Computed values

compound	symmetry	theory	remark	highest optical phonon frequency at Γ [1/cm]
cubic WLaBaNaO6	F-43m, #216	PBEsol	without LO-TO splitting	865
hexagonal LaFCl2	P63/mmc, #194	PBEsol+D3	without LO-TO splitting	353
orthorhombic Li3HF2	Immm, #71	r²SCAN	without LO-TO splitting	994
Ba2Ca2Sb2O	I4/mmm	PBEsol	without LO-TO splitting	284
orthorhombic GaCoS	Pmn21, #31	PBEsol	without LO-TO splitting	432
rhombohedral Ti2Pt2GePb	R3m, #160	r²SCAN	without LO-TO splitting	288
LaNiP	I41md	PBEsol	without LO-TO splitting	325
rhombohedral NbSc2LiO6	R3, #146	r²SCAN	without LO-TO splitting	733